the (1 1 0) AgY3Mg2 surface (P4/mmm) (10.4 Å slab) was studied in HSE, where its density of states within about 0.2 eV of the Fermi level equals 0.814 states/eV per atom.
Within LDA, the (010) surface of Ca2AgCu2 (C2/c) (8.4 Å film) is found to have a density of states within about 0.2 eV of the Fermi level of 0.518 states/eV per atom.
Within HISS, the (1 1 0) Heusler InPd2Gd surface (4.8 Å slab) (remark: doubtful) is found to have a density of states within about 0.2 eV of the Fermi level of 0.334 states/eV per atom.
Within HSE, the (0 0 1) GaInAu3Sb surface (P2_1/m) (8.1 Å slab) is found to have a density of states within about 0.2 eV of the Fermi level of 0.256 states/eV per atom.
Within MS-B86bl, the (1 1 0) Al2AgMn surface (P4/mmm) (9.8 Å slab) (remark: doubtful) is found to have a density of states within about 0.2 eV of the Fermi level of 0.466 states/eV per atom and a spin polarisation near the Fermi level of -13.31 %.
A (010) thin film of Pd3Te2 (thickness ~11 Å, S replacing the outermost Te atoms) was studied in HSE (remark: doubtful), where its density of states within about 0.2 eV of the Fermi level equals 0.361 states/eV per atom.
AlIr3V2 (P4/mmm) was studied in GGA-PBEsol, where its density of states within about 0.2 eV of the Fermi level equals 0.772 states/eV per atom, its shear modulus (Hill average) equals 144.7 GPa, its Young's modulus (Hill average) equals 370.3 GPa, its elastic constant C11 equals 529.8 GPa, its elastic constant C12 equals 118.5 GPa and its elastic constant C13 equals 207.8 GPa.
Within v2-sregTM, the (0 1 0) AlIr2Mg2 surface (Immm) (11.1 Å slab) is found to have a density of states within about 0.2 eV of the Fermi level of 0.460 states/eV per atom.
Within r2SCAN+SOC, Nb2Hf3C3N2 (I4/mmm) is found to have a density of states within about 0.2 eV of the Fermi level of 0.309 states/eV per atom.
the (3 1 1) L12 Pd3Ti surface (Pm-3m) (7.0 Å slab) was studied in MVS, where its density of states within about 0.2 eV of the Fermi level equals 0.592 states/eV per atom.
Within GGA-PBEsol, the (10-10) Ag3Pt2Sc3 surface (P-62m) (6.3 Å slab) (remark: doubtful) is found to have a density of states within about 0.2 eV of the Fermi level of 0.771 states/eV per atom.
Within HSE, the (1 1 0) Cu2Ag surface (I4/mmm) (9.6 Å slab) is found to have a density of states within about 0.2 eV of the Fermi level of 0.185 states/eV per atom.
Within HISS, the (010) surface of Ca3YZr2N6 (C2/m) (10.0 Å film) is found to have a density of states within about 0.2 eV of the Fermi level of 0.354 states/eV per atom.
Within r2SCAN+SOC, the (100) surface of La2Sc2Sb2P (I4/mmm) (4.8 Å film) is found to have a density of states within about 0.2 eV of the Fermi level of 1.164 states/eV per atom.
WRbCl6 (R-3m) was studied in r²SCAN, where its density of states within about 0.2 eV of the Fermi level equals 1.325 states/eV per atom.
the (0 1 0) Rh6ZrSc5 surface (Cmmm) (20.2 Å slab) was studied in GGA-PBEsol, where its density of states within about 0.2 eV of the Fermi level equals 0.577 states/eV per atom.
the (1 1 0) Sn4Pt3 surface (C2/m) (8.0 Å slab) was studied in r²SCAN, where its density of states within about 0.2 eV of the Fermi level equals 0.492 states/eV per atom.
Within HSE, the (10-10) InZnSc surface (P-62m) (6.6 Å slab) is found to have a density of states within about 0.2 eV of the Fermi level of 0.620 states/eV per atom.
Within r²SCAN, a (110) thin film of Ir4Cr (≈8-Å-thick layer, film plane {210} in the underlying cubic frame, outermost Ir exchanged for Co) is found to have a density of states within about 0.2 eV of the Fermi level of 0.953 states/eV per atom, a spin polarisation near the Fermi level of 14.58 % and a largest spin moment on one atom of 2.617 μB.
A (100) thin film of Mg3Si2 (thickness ~8 Å, Li replacing the outermost Mg atoms) was studied in GGA-PBEsol, where its density of states within about 0.2 eV of the Fermi level equals 0.345 states/eV per atom.
the (1 0 0) Ni2TiHfSi2 surface (Pmn2_1) (3.7 Å slab) was studied in r²SCAN, where its density of states within about 0.2 eV of the Fermi level equals 0.707 states/eV per atom.
Within GGA-PBEsol, the (0 0 1) Cu5Au6Ni surface (Immm) (6.0 Å slab) is found to have a density of states within about 0.2 eV of the Fermi level of 0.463 states/eV per atom.
Within optB88-vdW, the (110) surface of La3IrPt (C2/m) (8.2 Å film) is found to have a density of states within about 0.2 eV of the Fermi level of 0.908 states/eV per atom.
Within GGA-PBEsol, the (0 1 0) SnSi3CGe3 surface (Amm2) (16.5 Å slab) (remark: doubtful: the cells may differ in a second way, such as a distortion that only some of them made, so their differences needn't come from the stated change) is found to have a density of states within about 0.2 eV of the Fermi level of 0.287 states/eV per atom.
the (1 0 1) Rh2V3 surface (I4/mmm) (8.6 Å slab) was studied in r²SCAN, where its density of states within about 0.2 eV of the Fermi level equals 1.058 states/eV per atom.
the (1 0 0) InNi5 surface (Cmmm) (5.5 Å slab) was studied in r²SCAN, where its density of states within about 0.2 eV of the Fermi level equals 0.961 states/eV per atom, its spin polarisation near the Fermi level equals -65.69 % and its largest spin moment on one atom equals 0.835 μB.
Pt2LaMg2 (I4/mmm) was studied in r²SCAN, where its density of states within about 0.2 eV of the Fermi level equals 0.422 states/eV per atom.
Within HISS, the (1 1 0) α-FeSi2 surface (7.6 Å slab) is found to have a density of states within about 0.2 eV of the Fermi level of 0.274 states/eV per atom.
Within LDA, the (0 0 1) PbLa surface (I4_1/amd) (22.1 Å slab) is found to have a density of states within about 0.2 eV of the Fermi level of 0.658 states/eV per atom.
Within vdW-DF-C09, GaCuAu4 (Cmmm) is found to have a density of states within about 0.2 eV of the Fermi level of 0.295 states/eV per atom.
Within HSE, the (1 0 0) Ru5Ta2As surface (Pbam) (10.8 Å slab) is found to have a density of states within about 0.2 eV of the Fermi level of 0.376 states/eV per atom.
Within HSE, La2Mg (P4/mmm) is found to have a density of states within about 0.2 eV of the Fermi level of 0.971 states/eV per atom.